First-principles data

- orthorhombic WIr₃O₈ (Immm), neutral N interstitial (Nᵢ), calculated in a cell of 24 atoms: TPSS DOS within ~0.4 eV of E_F 0.368 states/eV per atom
- tetragonal LaAuSb₂ (P4/nmm), Y on the La site (Y_La), dopant: Y, 12.5%: RPBE DOS within ~0.4 eV of E_F 0.294 states/eV per atom
- CuAu-type NaBi: LAK DOS within ~0.4 eV of E_F 0.342 states/eV per atom
- monoclinic Mo₃ReS₆Se₂ (Cm): GGA-PBE DOS within ~0.4 eV of E_F 0.263 states/eV per atom
- orthorhombic Ni₂AlAs (Pmn2₁), Zn on the Al site (Zn_Al), -0.8% biaxial strain in the (001) plane (indexed on the ordered cell), 12.5% Zn doping: LDA DOS within ~0.4 eV of E_F 0.358 states/eV per atom
- PdSe2 (Pa-3), neutral Pd vacancy, 24-atom cell: GGA-PBEsol DOS within ~0.4 eV of E_F 0.574 states/eV per atom
- IrO2 (P42/mnm), F substituting for O, 1 in 16: GGA-PBE (remark: doubtful: the average over energy may be far from the value at the Fermi level itself, and can even change the other way) DOS within ~0.4 eV of E_F 0.486 states/eV per atom
- AlIn3 (Pm-3m): revPBE DOS within ~0.4 eV of E_F 0.493 states/eV per atom
- CrB-type nickel monoboride, Ag on the Ni site (Ag_Ni), substituted fraction x = 1/12: GGA-PBE DOS within ~0.4 eV of E_F 0.337 states/eV per atom
- hexagonal NbMoS₂Se₂ (P-6m2), neutral antisite Se on the Mo sublattice (Se_Mo), calculated in a cell of 24 atoms: optB88-vdW DOS within ~0.4 eV of E_F 0.569 states/eV per atom
- FeNiB2 (Pmc21), S substituting for B (site 1 of 2), 25% S: r²SCAN DOS within ~0.4 eV of E_F 0.485 states/eV per atom, degree of spin polarisation around E_F -32.94 %, net spin magnetic moment per cell 4.167 μB, largest local spin magnetic moment μ_spin 2.278 μB
- Co2NiAgAl4 (Pmmm), Au substituting for Co (site 1 of 2), 25% Au: GGA-PBEsol DOS within ~0.4 eV of E_F 0.453 states/eV per atom, degree of spin polarisation around E_F -14.73 %, net spin magnetic moment per cell 1.535 μB, largest local spin magnetic moment μ_spin 0.645 μB
- TiMo (Pm-3m), Zr substituting for Ti, 1 in 16: optB88-vdW DOS within ~0.4 eV of E_F 1.477 states/eV per atom
- hexagonal TaVN₂ (P-6): rev-vdW-DF2 DOS within ~0.4 eV of E_F 0.227 states/eV per atom
- trigonal PtNiAl₃ (P3m1): r²SCAN DOS within ~0.4 eV of E_F 0.219 states/eV per atom
- NbS (P-6m2), Ta substituting for Nb, 12.5% Ta: r²SCAN DOS within ~0.4 eV of E_F 0.575 states/eV per atom
- beta-AlCo: rSCAN (remark: doubtful) DOS within ~0.4 eV of E_F 0.388 states/eV per atom
- trigonal Ta₂Mo₂CN₃ (P3m1): r²SCAN DOS within ~0.4 eV of E_F 0.353 states/eV per atom
- rhombohedral GeSb₂Te₄ (GST-124) (R-3m), Bi on the Sb site (Bi_Sb), substituted fraction x = 1/8: LDA DOS within ~0.4 eV of E_F 0.420 states/eV per atom
- rhombohedral TiNbRu₄Al₂ (R-3m), neutral antisite Ru on the Nb sublattice (Ru_Nb), calculated in a cell of 32 atoms: r²SCAN (remark: doubtful) DOS within ~0.4 eV of E_F 0.547 states/eV per atom
- TaSi2C3 (P3m1), Nb substituting for Ta (site 2 of 2), 1 in 8: r2SCAN+rVV10 DOS within ~0.4 eV of E_F 0.192 states/eV per atom
- tetragonal Si₄Ge₃C (P-42m), with -3% equibiaxial strain applied parallel to (001): GGA-PBEsol DOS within ~0.4 eV of E_F 0.132 states/eV per atom
- YGa2 (P6/mmm), neutral Ga vacancy, 24-atom cell: GGA-PBEsol DOS within ~0.4 eV of E_F 0.561 states/eV per atom
- TaW3S4Se4 (P3m1), Sb substituting for W (site 1 of 3), 1 in 9: LDA DOS within ~0.4 eV of E_F 0.278 states/eV per atom